Calculated properties

Compound & Space group & Case & Functional & Result \\
\hline
TlLaHgBr$_6$ & P312 & at a pressure of 1 GPa & LAK & computed smallest valence-to-conduction band gap at the same k-point 2.337 eV \\
Na2CaHfTe4 & #10 & ε_biax = -2.4% in the (001) plane, all other strains zero & HISS+SOC & computed smallest valence-to-conduction band gap at the same k-point 0.702 eV; energy relative to the unstrained structure 9.806 meV atom⁻¹; ⟨σ$_∥$⟩ (tension positive) -2.247 GPa \\
Hf$_2$N$_2$Se & P6$_3$/mmc & - & TASK & computed smallest valence-to-conduction band gap at the same k-point 2.704 eV \\
AlPS4 & I-4 & -3% biaxial strain in the (001) plane & M11 & computed smallest valence-to-conduction band gap at the same k-point 8.496 eV \\